{"compound": "tetragonal Co4Pt5Ni4", "space_group": "I4/m, No. 87", "system": "(100) facet, t_film = 9.4 Å", "method": "DFT-PBEsol", "vacuum work function [eV]": 4.87}
{"compound": "TiTa2W2Mo4", "space_group": "C2/m", "system": "(100) surface, 19.2 Å film", "method": "HISS", "vacuum work function [eV]": 4.34}